Simulation summary

Calculations on monoclinic Cu₆Sn₅(100) on a TiO₂(101) (I4₁/amd) substrate with r²SCAN+rVV10 with HSE06 band edges (remark: this method failed a lab check: a barrier's change between two metals on one substrate) yield a Schottky barrier Φn of 0.23 eV and a Schottky barrier Φp of 3.36 eV. With r²SCAN+rVV10, we obtain for the hexagonal Ti₂AlC(0001)/orthorhombic Fe₃C(010) interface a shortest distance across the interface of 2.19 Å. With r²SCAN with hybrid band edges, we obtain for amorphous Hf0.8Ca0.2O1.8 on GaN (remark: a learned potential made the glass) a valence band discontinuity (hole barrier) of 1.229 eV. Calculations on largely disordered AlZn on amorphous ZrO2 with 7 O/nm² between them with r2SCAN meta-GGA (remark: a learned potential made the glass; this method failed its lab check) yield a Φm,eff of 3.642 eV.